formula; space group; system; theory; remark; surface energy referenced to the bulk and molecular H2 [J/m2]
wurtzite GeSi (11-20); -; 11.9 Å layer with hydrogen surface passivation; MACE-MPA-0 (machine-learned potential); -; 0.161
hexagonal diamond Sn (10-10); -; 11.9 Å layer with hydrogen surface passivation; PBE+D3; doubtful: it includes the strain energy of another functional's geometry; 0.521
GeSn (10-10); No. 186; 11.1 Å layer with hydrogen surface passivation; GGA-PBE; doubtful: it includes the strain energy of another functional's geometry; 0.392
GeSi4; C2/m; (100) surface, 5.6 Å film, hydrogen-capped; SevenNet-l3i5 (machine-learned potential); -; 0.262
lonsdaleite Si (10-10); -; 16.6 Å layer with hydrogen surface passivation; GGA-PBEsol; -; 0.201
Ge (001); -; 8.6 Å layer with hydrogen surface passivation; PET-OMat-S (machine-learned potential); -; 0.475
SiSn (100); No. 44; 8.4 Å layer with hydrogen surface passivation; r²SCAN; -; 0.197
4H-CSi (10-10); -; 8.0 Å layer with hydrogen surface passivation; LDA; doubtful: it includes the strain energy of another functional's geometry; -0.150
lonsdaleite (C); -; (10-10)-oriented surface, 4.4 Å layer with hydrogen surface passivation; r²SCAN; doubtful: it includes the strain energy of another functional's geometry; -0.664
GeSi5 (100); No. 44; 3.9 Å layer with hydrogen surface passivation; GGA-PBE; -; 0.125
SnSi2Ge3; P3m1; (11-20) surface, 8.1 Å film, hydrogen-capped; GGA-PBE; doubtful: it includes the strain energy of another functional's geometry; 0.202
GeSi2; C2/c; (001) surface, 12.9 Å film, hydrogen-capped; PET-OMat-S (machine-learned potential); -; 0.105
GeSi3 (110); No. 31; 10.4 Å layer with hydrogen surface passivation; PET-OMAD-S (machine-learned potential); -; 0.254
wurtzite CSn (11-20); -; 5.3 Å layer with hydrogen surface passivation; LDA; -; -0.310
GeSi3Sn2 (100); No. 119; 8.3 Å layer with hydrogen surface passivation; GGA-PBE; doubtful: it includes the strain energy of another functional's geometry; 0.244
SnSi3; Fmm2; (010) surface, 19.3 Å film, hydrogen-capped; rSCAN; doubtful: it includes the strain energy of another functional's geometry; 0.271
Ge3Si (11-20); No. 156; 5.9 Å layer with hydrogen surface passivation; PET-MAD-S 1.6 (machine-learned potential); -; 0.385
SnGeSi4; P3m1; (11-20) surface, 4.0 Å film, hydrogen-capped; LDA; doubtful: it includes the strain energy of another functional's geometry; 0.125
GeSiSn (110); No. 12; 7.9 Å layer with hydrogen surface passivation; PW91; doubtful: it includes the strain energy of another functional's geometry; 0.411
Ge5Si (11-20); No. 156; 4.0 Å layer with hydrogen surface passivation; PET-OMat-S (machine-learned potential); -; 0.207
C2GeSi (100); No. 115; 7.9 Å layer with hydrogen surface passivation; LDA; doubtful: it includes the strain energy of another functional's geometry; -0.331
GeSiSn2 (110); No. 12; 6.1 Å layer with hydrogen surface passivation; GGA-PBE; -; 0.448